1. Ba2GeI6 (R-3m): optB88-vdW bulk modulus 18 GPa